Simulation summary

PdNiCo$_3$Fe$_5$ (Cm); DFT-r2SCAN; magnetic moment per atom 2.12 Bohr magnetons per atom
BiCa$_2$SbO$_6$ (R$\bar{3}$); DFT-HSE06; ΔH$_f$ -2.08 eV per atom
CoNiSi4 (Pmmn); DFT-r2SCAN; mean atomic volume 12.6 Å³ per atom
Ba3EuTi4O10 (I4/mmm); MACE-MPA-0 (machine-learned potential); mean atomic volume 14.8 Å³ per atom